Calculated properties

## CoAl (Pm-3m), in the IrAl lattice
r²SCAN results
density of states within about 0.2 eV of the Fermi energy: 0.575 states/eV per atom
average Fermi velocity: 4.545 10⁵ m/s
maximum local spin moment: 0.630 μ_B

## IrPt3 (P4/mmm), shear strain of +2.4% between the [100] and [001] directions
rev-vdW-DF2 results
density of states within about 0.2 eV of the Fermi energy: 1.645 states/eV per atom
energy difference ΔE with respect to the unstrained lattice: 3.236 meV per atom
τ: 2.868 GPa

## CaCuO2 (Cmcm)
r²SCAN results
density of states within about 0.2 eV of the Fermi energy: 0.167 states/eV per atom

## PdPtGeSi (Pmm2), in the PdNiGeSi lattice
AM05 results
density of states within about 0.2 eV of the Fermi energy: 0.168 states/eV per atom
average Fermi velocity: 8.396 10⁵ m/s

## ScTaH2 (Pmmm), -1.5% biaxial strain in the (001) plane
GGA-PBEsol results
density of states within about 0.2 eV of the Fermi energy: 0.365 states/eV per atom
average Fermi velocity: 3.545 10⁵ m/s
energy difference ΔE with respect to the unstrained lattice: 3.720 meV per atom
average in-plane stress (tensile positive): -3.515 GPa

## AlVGe2 (R3m), at a pressure of 10 GPa
TPSS results
remark: doubtful
density of states within about 0.2 eV of the Fermi energy: 0.643 states/eV per atom

## HfTa (P4/mmm)
GGA-PBEsol results
density of states within about 0.2 eV of the Fermi energy: 1.314 states/eV per atom

## ordered ZrSi0.75Ge0.25 (P2/m), in the Ti4Si3Ge lattice
TPSS results
density of states within about 0.2 eV of the Fermi energy: 0.349 states/eV per atom

## Mo3Cr3Sn2 (R32)
GGA-PBEsol results
density of states within about 0.2 eV of the Fermi energy: 0.818 states/eV per atom

## Hf2Pd3AlCl2 (I-4m2)
optB88-vdW results
density of states within about 0.2 eV of the Fermi energy: 0.445 states/eV per atom

## ZrTe3 (P21/m)
rev-vdW-DF2 results
density of states within about 0.2 eV of the Fermi energy: 0.343 states/eV per atom

## CuRuIrNi (F-43m)
vdW-DF-cx results
density of states within about 0.2 eV of the Fermi energy: 1.207 states/eV per atom
average Fermi velocity: 1.958 10⁵ m/s